Simulation summary

crystal; symmetry; system; theory; remark; result
O interstitial in amorphous In-Ga-O (In:Ga = 1:1); -; where the defect of charge 0 is a peroxide species, first O coordinated to Ga at 1.90 Å and In at 2.43 Å, second to In at 2.12 and 2.14 Å; HSE06 hybrid DFT; "a learned potential made the glass; not checked against measurements, and a related check on crystals missed; one site in one model"; transition level above valence band (0/-2) 1.83 eV
zinc blende gallium monoarsenide; -; Si–vacancy complex (Si_Ga–V_As), total spin moment of 0 μB in the +2 charge state and 1 μB in the +1 charge state, with a metastable structure in the +2 charge state; HISS; "one charge is never the lowest (negative U); the pair isn't bound at some charges; such values missed their lab check"; "vertical emission energy if radiative (electron capture at charge +2) 0.46 eV; vertical photoionization energy (hole release from charge +2) 1.25 eV"
B + Os system (two neutral atoms in free space); -; lowest-energy electronic state found; scalar-relativistic r²SCAN; -; "highest occupied orbital energy (0.5 Å apart) -3.60 eV; highest occupied orbital energy (0.6 Å apart) -3.77 eV; highest occupied orbital energy (0.7 Å apart) -4.00 eV; highest occupied orbital energy (0.8 Å apart) -4.19 eV; highest occupied orbital energy (0.9 Å apart) -4.55 eV; highest occupied orbital energy (1 Å apart) -4.56 eV"
quartz (silicon(IV) oxide); P3221; Be substitutional on Si, spin-polarized, total moment 0 μB at charge state 0 and 1 μB at charge state -1; DD-r²SCAN; the spin is unsure; "mass-weighted displacement ΔQ between the charge states (0/-1) 10.27 amu^½ Å; largest displacement of an atom between the charge states (0/-1) 1.14 Å"